compound  symmetry  theory  volume [Å³/atom]
orthorhombic Cd5S2Se2Te  #44  r²SCAN+rVV10  28.1